Computed values

Crystal; Symmetry; Case; Functional; Calculated band-gap energy [eV]
Zr5In; Cmmm; (100) surface, 4.4 Å film; HSE12s; 0.0
ordered NbNiGe₀.₅Si₀.₅(010) surface; Pmc2₁; thickness t = 21.3 Å; HSE12; 0.0
Cd2Zn3Se2Te3; Cm; (010) surface, 8.6 Å film; HSE06; 2.4
Au₄Cu; I4/m; -; HSE06; 0.0